Computed values

r2SCAN gives rutile GeO2 [P42/mnm] (+3% shear strain between [001] and [100]) an elastic strain energy of 4.180 meV per atom and a τ of 4.756 GPa.
HSE06 gives chalcopyrite ZnGeSb2 [I-42d] (ε_biax = +3% in the (001) plane, all other strains zero) an elastic strain energy of 19.68 meV per atom and an average of the two in-plane principal stresses (tension taken as positive) of 3.411 GPa.
PET-OMat-S (machine-learned potential) predicts that CdAg2GeSe3Te [Cm] (ε_biax = +1.6% in the (010) plane, all other strains zero) has an elastic strain energy of 4.372 meV per atom and an average of the two in-plane principal stresses (tension taken as positive) of 1.463 GPa.
r2SCAN+D3(BJ) predicts that Hg2Te2Se3S [Cm] (-1.5% biaxial strain in the (001) plane) has an elastic strain energy of 4.273 meV per atom and an average of the two in-plane principal stresses (tension taken as positive) of -1.761 GPa.